Computed values

CCSD(T)//ωB97X-D3(BJ) predicts that the reaction of HfH2F2 with H2 to form HfH3F and HF in the gas phase (remark: the same calculation in ωB97M-V missed its lab check on transition metals' reaction enthalpies) has a 298 K reaction enthalpy of 232.8 kJ mol⁻¹.
rev-vdW-DF2 gives a bilayer of ZrSSe (S-Zr-Se from the bottom) midway between AbC AbC and AbC BcA stacking (sites lettered from the bottom, anions in capitals) (remark: not checked against measurements) a ΔV (top vacuum − bottom vacuum) of -90.8 mV.
ωB97M-V//r2SCAN+rVV10 gives the reaction O-H* + SiH(NMe2)3 → O-SiH(NMe2)2* + HNMe2 (first ligand exchange) on α-Al2O3(0001), chlorinated, 5.1 terminal Cl plus 5.1 bridging OH per nm² (1.37 nm² cell) (remark: r2SCAN+rVV10 missed its lab check on barriers) a barrier height with respect to an intermediate of 2.75 eV, a TS energy vs. separated reactants of 0.60 eV and a barrier for the back reaction out of an intermediate of 2.45 eV.
PBEsol on HSE06 geometries gives N_O–Al_Mg in MgO (Fm-3m) (charge +1, spin 1/2, about C2v symmetry, nucleus: O with 1 Al at 1.99 Å and 5 Mg at 2.10 to 2.24 Å, 2.81 Å from the atom with the most spin, mean of 4 alike) a Fermi contact hyperfine coupling a_iso of ¹⁷O of -0.70 MHz, an electron–nuclear dipolar coupling constant T for ¹⁷O (A∥ = A_iso + 2T) of -3.33 MHz, a nuclear quadrupole coupling constant of ¹⁷O of -1.52 MHz and a Voronoi spin population of the atom of 0.018 electrons.
HSE06 at r2SCAN's lattice predicts that Cr_i–B_Si in diamond cubic Si (charge +1, Cs but nearly C3v symmetry, local vibrational mode: the highest of 2) has a harmonic vibrational frequency (64-site supercell, single k-point) of 665 cm-1.
GGA-PBEsol predicts that Ni at the coincidence interface of Mo(110) with Ta-terminated WC-type TaN(0001) (one solute atom per 1.05 nm², matched at 15:14 surface cells, rotated by 0.4°, TaN strained by 1.4% and -0.7%) (remark: the same calculation in r2SCAN missed its lab check; an idealized interface, with no sites tried inside the TaN) has a solute-induced change in the work of separation per solute atom in the Rice-Wang model, solute on the TaN side after fracture (negative = embrittling) of -0.50 eV.
HSE06 hybrid DFT gives a Mo_Pb center in macedonite (PbTiO3) (with the pure elements as reservoirs) (remark: a hybrid suits this metal reservoir poorly; not checked against measurements) a defect formation energy at the valence band maximum (q = +4) of -5.31 eV, a defect formation energy at the valence band maximum (q = +3) of -4.44 eV, a defect formation energy at the valence band maximum (q = +2) of -2.92 eV and a defect formation energy at the valence band maximum (q = +1) of -0.79 eV.
r2SCAN meta-GGA gives an ordered alloy with Sb substituting for 1 of 16 Mo atoms in Mo (Im-3m) (neutral Mo15Sb cell of symmetry Pm-3m, in tension along [100], other stresses relaxed) a d(Mo–Mo) (most elongated Mo–Mo bond, tensile strain ε = 12.5%) of 3.706 angstrom, a d(Mo–Mo) (most elongated Mo–Mo bond, tensile strain ε = 13.7%) of 3.759 angstrom, a d(Mo–Mo) (most elongated Mo–Mo bond, tensile strain ε = 15%) of 3.817 angstrom and a d(Mo–Mo) (most elongated Mo–Mo bond, tensile strain ε = 17.5%) of 3.898 angstrom.